First-principles data

According to GLLB-SC, trigonal CuP2SbSe6 (space group P-31c) (-0.8% isotropic strain within the (11-20) plane) has an electron effective mass of 0.18 m_0.
According to DFT (PBEsol), a 2D sheet of titanium diselenide (ε_biax = -1.2% in plane) has a vacuum work function of 5.32 eV.
At the DFT (PBE) level, monoclinic SnPtS4 (space group C2/m) shows an electron effective mass of 0.41 m_0.
According to DFT (PBE), tetragonal SnPb2S3 (space group I4/mmm) (uniaxial strain ε = +0.75% along [001]) (remark: doubtful: the gap is so narrow that the bands may be crossed or inverted) has a calculated direct gap Eg,dir of 0.085 eV.
At the DFT (r2SCAN) level, orthorhombic BaSrHf2O6 (space group Pmm2) (+3% isotropic strain within the (100) plane) (remark: doubtful) shows a mh* (harmonic average over directions) of 1.518 m_0.
According to PET-OMAD-S (machine-learned potential), trigonal zinc silicon nitride (space group P3m1) has an elastic stiffness coefficient c44 of 72.80 GPa.
At the DFT (r2SCAN) level, TiCrAlC (space group P-3m1) (+2% biaxial strain in the (0001) plane) shows a calculated band gap of 0.00 eV.
At the DFT (PBEsol) level, monoclinic Ga2AlN3 (space group Cm) (uniaxial strain ∥ [100]: +3%, transverse dimensions constant) shows a mh* (harmonic average over directions) of 0.518 m_0, an E(ε) − E(0) of 10.29 meV atom⁻¹ and an axial stress under uniaxial loading (tensile positive) of 9.925 GPa.